First-principles data

Formula; System; Method; Remark; Result
Mo(cyclo[C(CH2CH2)CHCHCHCH]) on the Mo(110) surface; -; rev-vdW-DF2; this method missed its lab check; formation energy relative to Mo(s), CH4(g) and H2(g) 5.91 eV
Cl_O defect in a-Ga-Zn-O (Ga/Zn = 5/1); at an O site with original Ga–O bond lengths of 1.83, 1.84 and 1.92 Å, E_F at the CBM, referenced to ½Cl2 and ½O2; HSE; "a learned potential made the glass; not checked against measurements; one site in one model; the ion has left its site, so it's more like an interstitial near a neutral vacancy"; E_f (q = -1) 4.26 eV
chlorine-on-oxygen substitutional defect in InGaZnO4 (amorphous); O site, original bond lengths 1.83 Å (Ga), 1.93 Å (Zn), 1.96 Å (Zn), Fermi energy at the CBM, relative to ½Cl2 and ½O2; HSE; "a learned potential made the glass; not checked against measurements; one site in one model; includes a lasting rearrangement of the glass"; E_f (q = -1) 3.24 eV
interstitial H2 molecule in In2O3 (amorphous); averaged over sites adjacent to voids, E_F at the CBM, relative to H2 gas; HISS; "a learned potential made the glass; not checked against measurements"; ΔE_f of undissociated H2 in the 0 charge state 0.18 eV
H* on Si-terminated tetragonal MoSi2(112) with additional Si preadsorbed at a coverage of 7.3 nm⁻²; lateral cell area: 1.24 nm²; r²SCAN+rVV10//rev-vdW-DF2; "the same calculation in rev-vdW-DF2 missed its lab check on clean surfaces; the surface itself rearranges; the layer rearranges into a lower form than its reference; the search may have missed a lower arrangement of the layer"; "ΔE_f (vs. H2(g)) -0.60 eV; adsorption energy difference from the bare surface (positive if weaker) 0.02 eV"
CHCHCHCH adsorbed on Ru(0001); -; r²SCAN+rVV10//rev-vdW-DF2; the same calculation in rev-vdW-DF2 missed its lab check; formation energy referenced to gas-phase CH4 and H2 3.04 eV
interstitial F in amorphous In-Ga-Zn oxide (In:Ga:Zn = 1:4:1); at a site where it rests at charge -1 as a fluoride ion, with F bonded to Ga at 2.06 Å, In at 2.14 Å, Fermi level at the conduction band minimum, against ½F2; HSE; "a learned potential made the glass; not checked against measurements; one site in one model"; E_f (q = -1) -3.32 eV
SiClN(CH3)2 adsorbed on Si/Ti-terminated Ti5Si3(0001); -; rev-vdW-DF2; "this method missed its lab check; the program warned about an electronic state; some starts fell apart, so it may be short-lived"; ΔE_f (references: CH4(g), NH3(g), SiH4(g), HCl(g), H2(g)) -1.87 eV
O interstitial in 1:2:1 (In:Ga:Zn) amorphous In-Ga-Zn oxide; at a site where it rests at charge 0 as a peroxide ion, with O bonded to Ga at 1.87 Å, Zn at 2.22 Å, and O bonded to Zn at 1.96 Å, In at 2.15 Å, Fermi level at the conduction band minimum, against ½O2; HSE; "a learned potential made the glass; not checked against measurements, and a related check on crystals missed; a single hole may be bound too weakly; one site in one model"; E_f (q = -1) 0.86 eV
F interstitial in 1:3:6 (In:Ga:Zn) amorphous In-Ga-Zn oxide; fluoride site at q = -1, F–In bond lengths 2.13 and 2.21 Å, Fermi level at the CBM, referenced to ½F2; r²SCAN; "a learned potential made the glass; not checked against measurements; one site in one model"; E_f (q = -1) -4.24 eV
O vacancy near the amorphous Al2O3/amorphous In3GaZn2O8 interface; site with 3 In and 1 Zn neighbors in amorphous In3GaZn2O8, 2.6 Å away from interface 1, electron chemical potential at the a-In3GaZn2O8 VBM, with respect to O2 molecules; r²SCAN; "one site in one model; not checked against measurements"; E_f (q = 0) 3.55 eV
SiHF2 adsorbed on Ir(111); -; RPBE//rev-vdW-DF2; the same calculation in rev-vdW-DF2 missed its lab check; formation energy relative to HF(g), SiH4(g) and H2(g) -2.97 eV